First-principles data

reaction Sc(acac)3* → Sc(acac)2* + acac* on Al/Sc-terminated Al3Sc(111), acac: acetylacetonate by harmonic transition-state theory on RPBE//rev-vdW-DF2 (remark: DFT didn't follow the whole path; the reactant is unbound in this method, so this means little) → log10 k$_{f}$(200 °C) in s⁻¹ 10.4, log10 k$_{f}$(300 °C) in s⁻¹ 10.9, log10 k$_{f}$(400 °C) in s⁻¹ 11.2
gaseous Rh(O2CH), name: (formato)rhodium by binary-encounter-Bethe (BEB) theory on Hartree-Fock orbitals with an ωB97M-V threshold (remark: not checked against measurements; Hartree-Fock's electronic state may differ from DFT's) → total electron ionization cross section at 70 eV 10.3 Å², total electron ionization cross section at 100 eV 10.4 Å², total electron ionization cross section at 200 eV 8.89 Å², total electron ionization cross section at 500 eV 5.55 Å², total electron ionization cross section at 1000 eV 3.45 Å²
SiHF$_{3}$/C54-TiSi$_{2}$(111) (Si-terminated) by rev-vdW-DF2 (remark: this method missed its lab check on binding energies; a pose with a barely broken bond is lower; some starts fell apart, so it may be short-lived) → harmonic ΔG$_{ads}$ at 200 °C, 10 Pa 0.90 eV, harmonic ΔG$_{ads}$ at 300 °C, 10 Pa 1.12 eV, harmonic ΔG$_{ads}$ at 400 °C, 10 Pa 1.33 eV
bare Ta(110), ordered monolayer of the thiol C2H6S (R-SH → RS* + ½ H2, R = ethyl), 4.35 molecules per nm², 1 per cell by rev-vdW-DF2 → average number of bonds formed with the substrate 4 per molecule, mean bond length between adsorbate S and surface Ta 2.59 angstrom
clean CoSi$_{2}$(111) surface with Si–Co–Si trilayer termination, Cl atom (bonded to In) of intact adsorbed InCl3, surface coverage 0.91 nm⁻² by PBEsol ΔSCF on r²SCAN+rVV10 geometries (remark: its lab check passed, but had no case like this; at best metastable, as a reacted form is lower; a charge-transfer final state, so the main line may lie higher) → Cl 2p3/2 core-level binding energy (CLBE, Fermi-level reference, aligned to one measured peak) 198.27 eV
titanium mononitride, He interstitial migration, path: the lowest for long-range travel by PBEsol (remark: not checked against measurements) → E$_{m}$ 0.80 eV, volume of migration, defined as +∂E$_{m}$/∂p 2.1 Å3, biaxial strain sensitivity of the activation energy for migration, (001) plane, tension positive, signed minimum over orientations -233 meV/%, strain derivative of the migration barrier for biaxial strain in the (001) plane (tensile positive), maximum over orientations 24 meV/%, lower limit over orientations of the slope of hopping barrier versus tensile strain, uniaxial loading along [100] -97 meV/%, largest (most positive) strain coefficient of the migration energy among orientations, under uniaxial tension along [100] 117 meV/%
molybdenum (Im$\bar{3}$m), solute Sn on the (110) surface, unreconstructed vicinal (5 4 $\bar{1}$) surface, steps along [1$\bar{1}$1], terrace width 11.5 Å, one Sn per 8.1 Å of step length, Sn substituting for a step-edge Mo atom by PBEsol (remark: converged only to about 0.04 eV) → WF shift vs. the pristine surface 0.03 eV
amorphous Si$_{3}$N$_{4}$, surface groups: 4.3 NH$_{2}$/nm² + 4.3 NH/nm², reaction N-H* + HfI4 → N-HfI3* + HI at a full inhibitor layer of acetylacetone (enol) (bound by Hacac + NH2* → C5H7O2* + NH3; 3.4 per nm²), 1.16 nm² supercell, gas pressure 10 Pa by transition-state theory on HSE06-D3(BJ)//r²SCAN+rVV10 (remark: not checked against measurements; from a constrained structure, not a true saddle; its edge-sharing tetrahedra may be unusually reactive; one patch of a glass that a learned potential made; other bonds change too; the slab has a lower form; with estimated vibrations) → log10 of the rate constant from the adsorbed state in s⁻¹ at 250 °C -42.0